DFT results

orthorhombic ordered Hg$_{0.5}$Zn$_{0.5}$Se in Pna2$_{1}$ by HSE06 hybrid DFT => computed band gap 1.01 eV
Pt2PdZn4 in I4/mmm, neutral Pd vacancy, 28-atom cell, from the pure elements by vdW-DF-cx (remark: doubtful: it includes the strain energy of another functional's geometry) => ΔE$_{f}$ 1.19 eV
hexagonal Al$_{3}$Cu$_{2}$PtZr$_{3}$ in P$\bar{6}$2m, (10$\bar{1}$0) facet, 17.0 Å slab by HSE12s => work function 3.22 eV
orthorhombic Pd$_{6}$Cu$_{2}$Co in Immm by MACE-MPA-0 (machine-learned potential) => polycrystalline transverse sound velocity 2.163 km/s, Θ$_{D}$ (elastic) 298.0 K
rhombohedral Fe$_{2}$LaCaO$_{6}$ in R32, neutral lanthanum antisite on the calcium site (LaCa), 40-atom host supercell, chemical potentials taken from the elemental phases by GGA-PBEsol (remark: doubtful) => ΔE$_{f}$ -1.81 eV
tetragonal Rh$_{4}$La$_{2}$MgSi$_{3}$ in P$\bar{4}$m2, neutral vacancy on the silicon sublattice (VSi) (5-fold site), supercell of 30 atoms by r2SCAN meta-GGA => average outward relaxation of the first-neighbor shell around the defect 0.067 Å, max. displacement of host atoms 0.303 Å
In2Te3 in C2/m by DFT-LDA => computed band gap 0.57 eV [measured: In2Te3 (sphalerite, high-temperature, F-43m): band gap 1.0 eV (298 K, approximate)]
tetragonal ZnAgHf in I4mm, (100) facet, 7.6 Å slab by GGA-PBEsol => E$_{surf}$ 1.78 J/m^2